DFT results

InGaZnO4 (amorphous, quench rate = 270 K/ps), O atom (bonded to 2 In and 2 Ga; 3.14 Å from the defect) at interstitial H (charge -1; as a hydroxyl; nearest metals In at 2.6 Å, In at 2.7 Å, Ga at 2.8 Å, In at 2.8 Å and In at 3.0 Å) by HSE06 on r2SCAN geometries (remark: such values missed their lab check; a learned potential made the glass; metals trap two of the electrons, and in HSE06 such forms are almost never as stable as charge +1; includes a lasting rearrangement of the glass) => oxygen-17 quadrupolar coupling C_Q 2.12 MHz